Simulation summary

Task: estimate the r²SCAN result for Ba2UO2(PO4)2 (P-1).
Answer: electrons per atom (filled shells, P 3p) 1.0, band centre from the valence band top (filled shells, P 3p) -4.62 eV, electrons per atom (filled shells, O 2p) 4.9 and band centre from the valence band top (filled shells, O 2p) -2.38 eV